crystal	space group	functional	result
KCr(SeO₄)₂	C2/m	r2SCAN	net magnetic moment μ 0.00 Bohr magnetons per atom
LiMnBr₄	P2/m	r2SCAN+U+rVV10	average net Bader charge per Li atom 0.90 e; average net Bader charge per Mn atom 1.42 e; average net Bader charge per Br atom -0.58 e
C₁₄H₁₀BrNO₂	Cc	r2SCAN + spin-orbit coupling	valence-band spin splitting Δ_v 0.00 meV; spin splitting of the conduction band 0.00 meV
BaMgPt₂Sn	I-4m2	r2SCAN	shortest Mg–Pt bond length 2.72 Å; shortest Pt–Sn bond length 2.72 Å; shortest Ba–Pt bond length 3.45 Å
ScRuPtGa	F-43m	r2SCAN	electronic DOS at the Fermi energy 0.10 per eV per atom
TlCu₂BrCl₂	P2₁/m	r2SCAN+rVV10	hole effective mass at 6 degrees from the crystallographic c direction 3.5 m0; hole effective mass along b 8.5 m0; effective mass of holes at 6° to the bc-plane normal 12 m0
La2Pd4Pt2P	I4/mmm	r2SCAN	real part of the dielectric constant at a wavelength of 633 nm 1.9; absorptive part ε_2 of the complex permittivity for 633 nm light 13
La₃Co₂Si₂N₃	I4/mmm	r2SCAN	bulk elastic modulus 151 GPa
CsAgCmSe₃	Cmcm	r2SCAN+rVV10	electronic DOS at the Fermi energy 0.57 per eV per atom
TiPd₂Pt	P4/mmm	r2SCAN	ε″ (interband, 0.5 eV) 8.9; ε″ (interband, 0.75 eV) 14; ε″ (interband, 1 eV) 27; ε″ (interband, 1.25 eV) 44; ε″ (interband, 1.5 eV) 47; ε″ (interband, 2 eV) 48
rock salt gadolinium monophosphide	-	r2SCAN	optical absorption per unit volume of a small spherical particle in water between 400 and 700 nm 13 μm²/μm³; optical absorption per unit volume of a small spherical particle in water between 700 and 1350 nm 4.6 μm²/μm³
Ce₄CuOS₆	P6₃mc	r2SCAN	mean atomic volume 21.2 Å³ per atom
AgAlCr₄Se₈	F-43m	r2SCAN	Curie temp. 112 K; T_MF 339 K; Θ_CW 339 K; magnon band width 78 meV; spin-wave exchange stiffness D 60 meV Å²; magnetic exchange stiffness (A_ex) 0.96 pJ/m
Na₅BiSe₄	Immm	r2SCAN+rVV10	mean atomic volume 27.4 Å³ per atom
Pd₃Pt₂Zn	Cmmm	r2SCAN	interband ε_2 averaged over 800–2500 nm 61
C₂₂H₂₄CuN₁₄O₆	P-1	r2SCAN+rVV10	effective electron mass m*_e (∥ [101]) 27 m0
Nb6MnGa2	P-62m	r2SCAN	formation energy from the elements -0.19 eV atom⁻¹
CsPO₂Cl₂	Pnma	r2SCAN	Cs 5p orbital occupancy per atom 6.0; band center ε_5p − E_VBM of occupied Cs states -5.50 eV; P 3p orbital occupancy per atom 1.3; band center ε_3p − E_VBM of occupied P states -4.25 eV; O 2p orbital occupancy per atom 5.0; band center ε_2p − E_VBM of occupied O states -1.67 eV
Mg₅Pd₂Sn₂	Cmce	r2SCAN	CIE 1976 lightness 87; a* coordinate in CIELAB color space 2; b* coordinate in CIELAB colour space 1; CIE 1976 a,b chroma 2
V3MnAl2	P4mm	r2SCAN	ρλ along the worst axis 652 ×10⁻¹⁶ Ω m²; degree of transport spin polarisation 55 %
Cu₂FeAl	P4/mmm	r2SCAN	450 nm reflectance 65 %; 550 nm reflectance 60 %; 633 nm reflectance 68 %; 650 nm reflectance 68 %
ZnAlF₅	C2/c	r2SCAN	shortest Al–F bond length 1.79 Å; shortest Zn–F bond length 1.90 Å
Y3RhGe2	Pnma	r2SCAN	net magnetic moment μ 0.06 Bohr magnetons per atom
Tb₂ZrS₅	Pnma	r2SCAN	mean atomic volume 20.5 Å³ per atom
BaSrPdAl	R3m	r2SCAN+rVV10	logarithmic volume derivative of the magnetic moment -4.31; modulus of hydrostatic compression 18.0 GPa
Pb₂PuI₆	C2/m	r2SCAN+rVV10	theoretical band gap E_g 0.00 eV
C₃₀H₁₆CuN₆O₂	P-1	r2SCAN+rVV10	average atomic basin volume of copper from Bader analysis 13.6 Å³; average atomic basin volume of carbon from Bader analysis 9.6 Å³; average atomic basin volume of oxygen from Bader analysis 16.2 Å³; average atomic basin volume of nitrogen from Bader analysis 19.4 Å³; average atomic basin volume of hydrogen from Bader analysis 6.1 Å³
Zr₂CrPt₉	P4/mmm	r2SCAN	site-projected magnetic moment of Cr 3.38 μ_B
Ca₂GaAl	P4/mmm	r2SCAN	real part of the dielectric constant at a wavelength of 633 nm -9.6; absorptive part ε_2 of the complex permittivity for 633 nm light 15
TlIn₂GaSe₄	I222	r2SCAN+rVV10	energy above the convex hull 49 meV atom⁻¹; cohesion energy 3.30 eV atom⁻¹; volumetric mass density 6.39 g/cc; heat of formation with spin-orbit effects included -0.595 eV atom⁻¹
(HPOCl3)(AsF6)	Pnma	r2SCAN+rVV10	shortest H–O bond length 1.02 Å; shortest H–F bond length 1.47 Å; shortest P–O bond length 1.52 Å; shortest As–F bond length 1.72 Å; shortest P–Cl bond length 1.95 Å
SnRuSe	P21/c	r2SCAN	Sn 5s partial density of states at the Fermi level per eV per Sn atom 0.031; Sn 5p partial density of states at the Fermi level per eV per Sn atom 0.46; Ru 4d partial density of states at the Fermi level per eV per Ru atom 1.04; Se 4p partial density of states at the Fermi level per eV per Se atom 0.42